| Crystal | System | Theory | Remark | Result |
|---|---|---|---|---|
| freestanding (11-20)-oriented film of wurtzite AlN (P63mc, 7 cation layers thick) | unpassivated | r2SCAN+rVV10 | not checked against measurements | surface stress f along the 4.97 Å cell axis (f > 0 for tension) -0.79 N/m; surface stress perpendicular to the 4.97 Å cell edge (tensile positive) -0.80 N/m; abs. shear surface stress (along the 4.97 Å cell axis) 0.00 N/m |
| SiH2I2 adsorbed on a freestanding graphene sheet | molecular adsorbate, areal density 0.77 nm⁻² | r2SCAN+rVV10 | not checked against measurements | binding energy to the surface (negative if bound) -0.41 eV |
| atomic I adlayer on Pt(111) | supercell area of 1.29 nm² | harmonic free energies on optB88-vdW//rev-vdW-DF2 | rough, and ignores reactions | equilibrium coverage at 300 °C and 10 Pa I2 6.2 per nm²; equilibrium coverage at 400 °C and 10 Pa I2 5.4 per nm² |
| interstitial O in amorphous In-Ga oxide (In:Ga = 2:1) | at a site where it rests at charge 0 as a peroxide ion, with O bonded to In at 2.26 Å, In at 2.35 Å, and O bonded to Ga at 1.93 Å, In at 2.21 Å, In at 2.40 Å | HSE06 (relaxed in HSE06) | a learned potential made the glass; not checked against measurements, and a related check on crystals missed; one site in one model; includes a lasting rearrangement of the glass | charge-state transition level (1-/2-) under the CBM 1.35 eV; charge-state transition level (0/2-) referenced to the VBM 1.41 eV; charge-state transition level (1-/2-) referenced to the VBM 1.27 eV |